Computed values

4H-SiC (P6₃mc, No. 186), F-on-C substitution neighboring antisite Si on the C sublattice, 4H polytype, charge 0, spin 1/2, on the quasi-cubic site of C and the quasi-cubic site of C, about C1 symmetry, nucleus: Si with 4 C at 1.85 to 1.90 Å, 2.97 Å from the atom with the most spin
functional: HSE06 hybrid DFT
remark: the isotropic part lacks core polarization
²⁹Si isotropic hyperfine coupling constant: -24.5 MHz
A_dip(²⁹Si) (A∥ = A_iso + 2A_dip): -1.06 MHz

diamond cubic Si (Fd-3m), Au on Si's site next to Te on Si's site, charge +1, spin 1, about C3v symmetry, nucleus: Si with 4 Si at 2.35 to 2.36 Å, 5.92 Å from the atom with the most spin, mean of 6 alike
functional: DD-PBE0 on HSE06 geometries
remark: the ground state is unsure; the isotropic part lacks core polarization
²⁹Si isotropic hyperfine coupling constant: -9.73 MHz
A_dip(²⁹Si) (A∥ = A_iso + 2A_dip): -2.29 MHz